Simulation summary

At the r²SCAN ΔSCF on HSE06 geometries level, a Hf atom (bonded to 7 O at 1.99 to 2.38 Å; 1.9 Å from the defect's centre; 5.1 Å into the amorphous HfO2 from the SiO2/HfO2 interface nearest the channel's lower face) at an O vacancy (charge +2; 4.8 Å into the amorphous HfO2 from the SiO2/HfO2 interface nearest the channel's upper face) in a stack of HfO2/SiO2 on a (110)-oriented silicon substrate (remark: atoms' shifts narrowly missed their lab check; one small model of the interface; includes a wider rearrangement of the stack; a final state kept from drawing electrons into an empty level; the frozen core made Hf's shifts 21% too large in test molecules) shows a Hf 4f chemical shift from the average binding energy in the bulk-like region of the amorphous HfO2 in the absence of the defect of 0.61 eV.